substitutional Sn (Si site) at the (011) twin boundary of NiSi in the MnP structure, 1.51 solutes per nm² of boundary; r²SCAN + Landauer transport (remark: this method missed its lab check on pure metals' clean boundaries; may not be converged); specific resistance added to the clean boundary's 0.090 fΩ m²; specific resistance 1.92 fΩ m²; mean electron reflection probability 52.0 %; Landauer conductance per area 0.2702 ×10¹⁵ S/m²
P at the Σ5 (310)[001] symmetric tilt grain boundary in bcc W, interstitial, 6.3 solute atoms per nm²; LAK + Landauer transport (remark: the same calculation in r2SCAN missed its lab check on pure metals' clean boundaries; the solute changed the boundary's structure; may not be converged); specific resistance added to the clean boundary's 0.46 fΩ m²; specific resistance 1.74 fΩ m²; mean electron reflection probability 57.2 %; Landauer conductance per area 0.3281 ×10¹⁵ S/m²
Co at the coherent twin boundary of a Σ3 (111)[1-10] symmetric tilt bicrystal of fcc Ir, solute in place of Ir, solute density per area 3.12 nm⁻²; PBEsol + Landauer transport (remark: the same calculation in r2SCAN missed its lab check on pure metals' clean boundaries; what a magnetic solute adds depends strongly on the functional; may not be converged); specific resistance added to the clean boundary's 0.0987 fΩ m²; specific resistance 0.195 fΩ m²; mean electron reflection probability 27.2 %; Landauer conductance per area 1.394 ×10¹⁵ S/m²
B at the Σ13 (320)[001] symmetric tilt grain boundary in fcc Cu, interstitial, 1.45 solute atoms per nm²; PBEsol + Landauer transport (remark: the same calculation in r2SCAN missed its lab check on pure metals' clean boundaries; may not be converged); specific resistance added to the clean boundary's 0.057 fΩ m²; specific resistance 0.173 fΩ m²; mean electron reflection probability 16.8 %; Landauer conductance per area 0.9707 ×10¹⁵ S/m²
Ag at the grain boundary of a Σ3 (110) twist bicrystal of bcc Mo, solute in place of Mo, solute density per area 4.75 nm⁻²; PBEsol + Landauer transport (remark: the same calculation in r2SCAN missed its lab check on pure metals' clean boundaries; may not be converged); specific resistance added to the clean boundary's 0.253 fΩ m²; specific resistance 0.994 fΩ m²; mean electron reflection probability 54.4 %; Landauer conductance per area 0.5467 ×10¹⁵ S/m²
Co replacing Ti at the (113) twin boundary of C54-type TiSi2, solute density 1.4 per nm², axis labels chosen so that a < b < c; PBEsol + Landauer transport (remark: the same calculation in r2SCAN missed its lab check on pure metals' clean boundaries; may not be converged); specific resistance added to the clean boundary's 0.21 fΩ m²; specific resistance 1.87 fΩ m²; mean electron reflection probability 52.9 %; Landauer conductance per area 0.2829 ×10¹⁵ S/m²
silver substituting for Cu at the (211) twin boundary in θ-CuAl2, 2.71 solutes per nm² of boundary; PBEsol + Landauer transport (remark: the same calculation in r2SCAN missed its lab check on pure metals' clean boundaries; may include another fault beside the boundary; may not be converged); specific resistance added to the clean boundary's 0.029 fΩ m²; specific resistance 0.896 fΩ m²; mean electron reflection probability 46.9 %; Landauer conductance per area 0.5238 ×10¹⁵ S/m²